Q: What does SevenNet-l3i5 (machine-learned potential) give for Li3Ag [P6_3/mmc, #194]?
A: The volume is 17.0 Å³/atom.

Q: What does rSCAN give for HfZrN2 [C2/m, #12] (C2/m ordering, 50% unlike pairs) (remark: doubtful: it includes the strain energy of another functional's geometry)?
A: The formation energy is -2.01 eV/atom.

Q: What does GW (G0W0@LDA) give for MoSSe [P6_3mc, #186] (remark: doubtful)?
A: The calculated smallest direct gap is 1.964 eV.

Q: What does GGA-PBEsol give for InGaAl2Sb4 [P3m1]?
A: The lattice constant a is 4.404 Å, the lattice constant c is 14.50 Å, the density is 4.948 g/cm³, the mean distance to the nearest neighbour is 2.685 Å, the shortest distance from Sb to its first shell of neighbours is 2.652 Å and the longest distance from Sb to its first shell of neighbours is 2.815 Å.